DFT results

When CaGa<sub>2</sub>P<sub>2</sub>O<sub>7</sub> (space group No. 155) is calculated with HSE06 hybrid DFT, the cell volume per atom is 14.8 Å^3/atom. We ran SevenNet-0 (machine-learned potential) on Mn2RhB2 (space group Cmmm) (+1.5% shear strain between [010] and [001]) (remark: without LO-TO splitting) and found that its highest optical phonon frequency at Γ is 601 1/cm.